Computed values

Task: estimate the HSE06 on r2SCAN geometries result for glide on (10-10) with slip vector 1/3[-12-10] in BeO (P6_3mc) (slip between atomic layers 1.54 Å apart, 2% in-plane biaxial tension) (remark: not checked against measurements).
Answer: unstable stacking fault energy (relaxed only along the normal) 2760 mJ/m²

Q: What does PBE0-D3(BJ) give for the gas-phase reaction Ti(SiH3)(NMe2)3 → Ti(NMe2)3 + SiH3?
A: The Ti-Si distance to the leaving ligand in the reactant is 2.607 Å, the total Wiberg-Mayer bond order to the leaving ligand is 0.78, the relaxed force constant of the bond that breaks is 101 N/m, the Bader charge on the leaving ligand in the reactant is -0.48 e and the electronic dissociation energy to unrelaxed fragments is 270 kJ/mol.

Task: estimate the PBEsol (partly with r2SCAN force constants) + T-matrix result for a Bi-for-C substitution in 3C-SiC (F-43m) (q = +1) (remark: not checked against measurements; the defect's scattering is probably a little low; a weak resonance can come from the cell's size).
Answer: resonant phonon-scattering frequency 2.9 THz

Task: estimate the transition-state theory on HSE06-D3(BJ)//r2SCAN+rVV10 result for the reaction O-H* + HfI4 → O-HfI3* + HI on a-SiO2 slab with 4.1 surface OH per nm² (1.45 nm² supercell, gas pressure 10 Pa) (remark: not checked against measurements; one patch of a glass that a learned potential made; the slab has a lower form).
Answer: Arrhenius activation energy of desorption of the gaseous product (250 °C) 0.33 eV and log10 of the rate constant of desorption of the gaseous product in s⁻¹ (250 °C) 12.0

Q: What does DD-r2SCAN give for a Mo substitutional in diamond-cubic Ge (overall spin moment 2 μB when the defect charge is 0, 1 μB when it is -1) (remark: the spin is unsure; one charge would lose its carrier to a band; such values missed their lab check)?
A: The vertical photoionization energy (electron release from charge -1) is 0.06 eV and the vertical emission energy if radiative (hole capture at charge -1) is 0.64 eV.

Q: What does transition-state theory on RPBE with r2SCAN+rVV10's prefactor give for an adsorbed Mo monomer on Cu(100) stretched biaxially by 1.5% (remark: not checked against measurements; the prefactor is assumed, and may be tenfold off)?
A: The rate per path of exchange with a surface atom (25 °C) is 1000 s⁻¹, the rate per path of exchange with a surface atom (100 °C) is 80000 s⁻¹, the rate per path of exchange with a surface atom (250 °C) is 1.1e+07 s⁻¹ and the rate per path of exchange with a surface atom (400 °C) is 1.8e+08 s⁻¹.

Task: estimate the DFT (r2SCAN) result for N at an interstitial site in ZnGaInO4 (P2/m) (ordered cation arrangement, most stable configuration along its hopping path) (remark: a rival form or path lies close; not checked against measurements).
Answer: lowest principal value of the elastic dipole (positive if it expands the crystal) (charge +3, Fermi level at the valence band top) 11.8 eV, middle principal value of the elastic dipole (positive if it expands the crystal) (charge +3, Fermi level at the valence band top) 25.2 eV and highest principal value of the elastic dipole (positive if it expands the crystal) (charge +3, Fermi level at the valence band top) 37.1 eV

Task: estimate the rev-vdW-DF2//r2SCAN+rVV10 result for the removal of one surface atom as HfBr4(g) on m-HfO2(-111), clean before modification, with 3.1 O nm⁻² converted to 2 Br each (in-plane supercell area: 1.31 nm2) (remark: not checked against measurements; an upper bound).
Answer: removal energy (at the easiest site found, with any ligands taken from the surface) 5.13 eV

Q: What does PBE0-D3(BJ)//ωB97X-D3(BJ) give for the gas-phase ion-pair formation e⁻ + ScCl2(SMe) → ScCl(SMe)⁺ + Cl⁻ + e⁻ (remark: not checked against measurements)?
A: The thermochemical threshold energy at 0 K is 8.17 eV.

Q: What does ωB97M-V//ωB97X-D3(BJ) give for the gas-phase dissociation SiH2(NEt2)⁻ → SiH2⁻ + NEt2 (remark: not checked against measurements)?
A: The dissociation energy at 0 K is 3.00 eV.

Q: What does HSE06-D3(BJ)//r2SCAN+rVV10 give for the reaction O-[C3H9Si]* + MoCl5 → O-MoCl4* + [C3H9Si]Cl at a full inhibitor layer of (dimethylamino)trimethylsilane (bound by SiMe3(NMe2) + H* → SiC3H9* + C2H7N; 2.5 per nm²), less one molecule per cell, on amorphous Si2N2O (1.7 NH2/nm², 3.4 OH/nm², 3.4 NH/nm²) (1.18 nm² periodic slab model) (remark: not checked against measurements; its edge-sharing tetrahedra may be unusually reactive; one patch of a glass that a learned potential made; the slab has a lower form)?
A: The transition-state energy (relative to the separated reactants) is 1.42 eV and the reaction energy (from the separated reactants to the separated products) is -0.02 eV.

Q: What does r2SCAN with HSE06 band edges give for a P-for-In substitution in wurtzite InN (P6_3mc) (using elemental reference phases for the atomic chemical potentials) (remark: an unsure finite-size correction; not checked against measurements)?
A: The formation energy with Fermi level in mid gap is -2.78 eV and the most stable charge with Fermi level in mid gap is 2 e.

Task: estimate the DFT (PBEsol) result for structurally amorphous W72Si18N10 (generated by melt quenching) (remark: a learned potential made the glass).
Answer: shortest distance from N to the nearest N 2.50 Å, shortest distance from N to the nearest Si 1.77 Å, shortest distance from N to the nearest W 1.94 Å, shortest distance from Si to the nearest Si 2.29 Å, shortest distance from Si to the nearest W 2.36 Å and shortest distance from W to the nearest W 2.50 Å

Task: estimate the optB88-vdW//r2SCAN+rVV10 result for the reaction O-H* + Ru(chd)(CO)3 → O-Ru(CO)3(chd·H)* (Ru(chd)(CO)3 = tricarbonyl(1,3-cyclohexadiene)ruthenium) on Cu2O(100) with 5.6 bridging OH/nm² (model of native copper oxide) (1.43 nm² periodic slab model) (remark: not checked against measurements).
Answer: reaction energy (from the separated reactants to the adsorbed products) -0.12 eV

Task: estimate the PBEsol on HSE06 geometries result for a Si dangling bond (backed by three Si) with added F (charge 0; 0.6 Å into the Si from the interface; nearest its centre are F at 0.8 Å, Si at 0.8 Å and Si at 2.7 Å) in a stack of nitrided SiO2 film on the Si(001) substrate (remark: atoms' shifts narrowly missed their lab check; one small model of the interface).
Answer: initial-state Si 2p binding-energy shift caused by the defect (one atom 4.1 Å from the defect's centre) 0.03 eV, initial-state Si 2p binding-energy shift caused by the defect (one atom 4.3 Å from the defect's centre, the lower in value of 2 sorts there) 0.00 eV, initial-state Si 2p binding-energy shift caused by the defect (one atom 4.3 Å from the defect's centre, the higher in value of 2 sorts there) 0.06 eV and initial-state Si 2p binding-energy shift caused by the defect (one atom 4.4 Å from the defect's centre) 0.01 eV

Q: What does HSE06 on r2SCAN+rVV10 geometries give for a free-standing (0001) film of 8 cation layers cut from layered hexagonal (P63/mmc) AlN (hkl relative to a 3.3 Å × 3.3 Å × 4.1 Å cell, unpassivated) (remark: not checked against measurements; the k-mesh can miss a band edge)?
A: The ionisation energy (mean of both faces) is 5.82 eV, the electron affinity (mean of both faces) is 1.35 eV and the theoretical band gap (counting any surface states) is 4.47 eV.

Q: What does r2SCAN + T-matrix and Boltzmann transport give for a Nb-for-Ge substitution in zincblende Ge0.5Si0.5 (ordered structure, charge state +1, off-center Nb, free-carrier scattering neglected, defect concentration 1 × 10²⁰ cm⁻³) (remark: this method missed its lab check on dopants that give free carriers; the real, disordered material conducts heat much less well)?
A: The lattice thermal conductivity at 300 K (with only the defect's mass change) is 112 W/(m K) and the lattice thermal conductivity at 300 K (with only the defect's force-constant change) is 46.5 W/(m K).

Q: What does r2SCAN+rVV10 give for a freestanding (110)-oriented film of rocksalt MgO (Fm-3m, 9 cation layers thick) (pristine surface) (remark: this method missed its lab check)?
A: The change from the bulk in the spacing between cation layers 1 and 2 (counted from the surface, mean of both faces) is -13.3 %, the change from the bulk in the spacing between cation layers 2 and 3 (counted from the surface, mean of both faces) is 6.4 %, the change from the bulk in the spacing between cation layers 3 and 4 (counted from the surface, mean of both faces) is -2.2 % and the change from the bulk in the spacing between cation layers 4 and 5 (counted from the surface, mean of both faces) is 0.6 %.

Task: estimate the transition-state theory on rev-vdW-DF2//r2SCAN+rVV10 result for the reaction Si3H8(g) → Si3H7* + H* (dissociative adsorption) at the two atoms of one dimer (bare Si and bare Si) on H-terminated Si(001)-2×1 (except at the reaction site) (computational cell spanning 2.36 nm^2) (remark: r2SCAN+rVV10 missed its lab check on barriers).
Answer: log10 of the rate constant of crossing the barrier in s⁻¹ (from the adsorbed state, 800 °C) 11.6 and log10 of the rate constant of crossing the barrier in s⁻¹ (from the adsorbed state, 1000 °C) 11.7

Q: What does DFT (r2SCAN) give for an H atom (of a hydroxyl; nearest O at 0.981 and 1.89 Å; its O has Ga at 1.90 Å (which has 4 O), Zn at 2.04 Å (4 O)) at interstitial H (charge +1; as a hydroxyl; nearest metals Ga at 2.4 Å, Zn at 2.6 Å, In at 2.6 Å, Ga at 3.1 Å and Ga at 3.5 Å) in amorphous phase of In-Ga-Zn-O with 1:1:4 cation stoichiometry (remark: such values missed their lab check, which had only other elements; a learned potential made the glass)?
A: The quadrupole coupling C_Q of ²H is 0.246 MHz and the field-gradient asymmetry η is 0.04.

Task: estimate the HSE06-D3//r2SCAN+rVV10 result for Si(OMe)4 adsorbed on hydroxylated α-Al2O3(0001), with 15.3 bridging OH per nm² (molecularly adsorbed at 0.73 per nm²) (remark: not checked against measurements).
Answer: adsorption energy (negative if bound) -0.89 eV

Task: estimate the DFT (r2SCAN) result for one S atom captured by the Si monovacancy in TiSi2 (Fddd) (5 Ti and 7 Si around the sulfur atom).
Answer: Bader charge of S -1.15 e and Bader volume of S 17.4 Å³

Q: What does dielectric-dependent range-separated hybrid r2SCAN give for platinum ad-atom on a free-standing InSe sheet one layer thick (remark: such values missed their lab check)?
A: The transition level above valence band (+1/0) is 0.57 eV, the transition level below conduction band (+1/0) is 2.61 eV, the transition level relative to the vacuum level (+1/0) is -6.38 eV, the transition level above valence band (0/-1) is 2.82 eV, the transition level below conduction band (0/-1) is 0.35 eV and the transition level relative to the vacuum level (0/-1) is -4.12 eV.

Q: What does transition-state theory on r2SCAN+rVV10 give for the reaction HfCl4 → HfCl3* + Cl* on CoSi2(111) (bare, Si-Co-Si termination) (1.10 nm² supercell, gas pressure 10 Pa) (remark: this method missed its lab check on sticking probabilities; a higher saddle may lie on the way; an unconfirmed saddle; the product can fall back, so it assumes a further step that takes 1 s; with estimated vibrations)?
A: The log10 of the net rate per site in s⁻¹, ignoring competing reactions (150 °C) is 0.7, the log10 of the net rate per site in s⁻¹, ignoring competing reactions (250 °C) is -1.8, the log10 of the net rate per site in s⁻¹, ignoring competing reactions (350 °C) is -3.6 and the log10 of the net rate per site in s⁻¹, ignoring competing reactions (450 °C) is -4.9.

Task: estimate the DFT-LDA result for La,F-codoped t-HfO2 (P42/nmc) with 6.25% La on the cation sublattice and 3.12% F on the anion sublattice (unstressed, disorder represented by a single Hf30La2O62F2 quasirandom cell) (remark: not checked against measurements).
Answer: shortest edge of the pseudocubic cell 5.044 Å, middle edge of the pseudocubic cell 5.064 Å and longest edge of the pseudocubic cell 5.131 Å

Q: What does DFT (r2SCAN) give for Th at the Σ9 (114)[1-10] symmetric tilt grain boundary in fcc Ir (substituting on the most compressed Ir site, one solute atom per 1.25 nm²) (remark: this method missed its lab check)?
A: The segregation energy from a substitutional site in bulk Ir (negative if bound) is -0.48 eV.

Task: estimate the LAK on r2SCAN geometries result for a Ga atom (neighbours O at 1.82, 1.84 and 1.85 Å; nearest metal In at 2.96 Å; 2.19 Å from the defect) at an O vacancy holding one H (charge 0; as H on metal; the missing O was bonded to 2 In and 2 Ga; nearest metals In at 1.7 Å, Zn at 1.8 Å, Ga at 2.2 Å, Ga at 3.2 Å and Ga at 3.6 Å) in amorphous phase of In-Ga-Zn-O with 2:3:1 cation stoichiometry (remark: a learned potential made the glass; it may ionize in a larger cell; this form is never the stable one in HSE06).
Answer: net s spin on the atom (in its PAW sphere) 0.033 electrons, net p spin on the atom (in its PAW sphere) 0.054 electrons and net d spin on the atom (in its PAW sphere) 0.020 electrons

Q: What does r2SCAN on PBEsol geometries give for a random distribution of V on the Al sublattice of VAl3 (I4/mmm) (D022 structure, 6.2 per 100 lattice sites, or 8% of the Al sites, begun with parallel moments) (remark: some moments ended antiparallel, which may not be the lowest order; this functional tends to overestimate metals' moments)?
A: The mean size of an atom's magnetic moment is 0.08 μB and the largest size of an atom's magnetic moment is 1.46 μB.

Task: estimate the hybrid DFT (HSE06) result for an adatom of Y on free-standing monolayer 1T-SnS2 (remark: a carrier spreads over the cell; such sites, shapes and spins missed their lab check).
Answer: net spin moment (charge 0) 1 μB, distance from the Y atom to its nearest neighbour, S (charge 0) 2.57 Å, height of the Y atom above the sheet's outer atomic plane (charge 0) 0.96 Å and Bader charge of the Y atom (charge 0) 1.86 e

Q: What does ωB97M-V without VV10//ωB97X-D3(BJ) give for gaseous ZrF (name: zirconium monofluoride) (remark: a ground state's spin is unsure)?
A: The dipole moment is 1.70 D.

Q: What does harmonic transition-state theory on r2SCAN+rVV10//rev-vdW-DF2 give for the reaction Ru(EtCp)(dmpd)* → Ru(dmpd)* + (EtCp)* on Ru(0001) precovered with 3.8 NH per nm² (1.59 nm² cell, dmpd: 2,4-dimethylpentadienyl) (remark: the same calculation in rev-vdW-DF2 missed its lab check on clean surfaces' barriers; the saddle is mainly another motion than the bond's breaking; may be too fast, as any rise to the separated fragments isn't counted)?
A: The log10 of the forward rate constant in s⁻¹ (200 °C) is 1.2, the log10 of the forward rate constant in s⁻¹ (300 °C) is 3.3 and the log10 of the forward rate constant in s⁻¹ (400 °C) is 4.8.

Q: What does rev-vdW-DF2 give for the elementary step CFCOH* + * → CFCO* + H* on Rh(211) (remark: this method missed its lab check)?
A: The activation barrier from the adsorbed reactant is 0.85 eV and the energy of the transition state relative to the gas-phase reactant is -3.86 eV.